Simulation summary

harmonic transition-state theory on optB88-vdW//rev-vdW-DF2 gives the reaction CH2CCH2* + O* → CH2CCH* + OH* on Mo(321) (remark: the same calculation in rev-vdW-DF2 missed its lab check on barriers) a log10 of the forward rate constant in s⁻¹ at 200 °C, per site at unit coverages of 1.4, a log10 of the forward rate constant in s⁻¹ at 300 °C, per site at unit coverages of 3.5, a log10 of the forward rate constant in s⁻¹ at 400 °C, per site at unit coverages of 4.9 and a lg(k_rev/s⁻¹) at 300 °C, site-normalised, unit coverages of 3.0. harmonic transition-state theory on r²SCAN+rVV10//rev-vdW-DF2 predicts that the reaction Ru(tmm)(CO)3* → Ru(CH2C(CH)CH2)(CO)3* + H* on Ru(10-15) (tmm: trimethylenemethane) (remark: the same calculation in rev-vdW-DF2 missed its lab check on barriers; it probably has a faster way to split) has a base-10 logarithm of the forward reaction rate constant in s⁻¹ at 200 °C of 7.3, a base-10 logarithm of the forward reaction rate constant in s⁻¹ at 300 °C of 8.4, a base-10 logarithm of the forward reaction rate constant in s⁻¹ at 400 °C of 9.2, a lg(k_rev/s⁻¹) at 300 °C, site-normalised, unit coverages of 0.8 and a log10 of the reactive sticking probability at 300 °C of 0.0.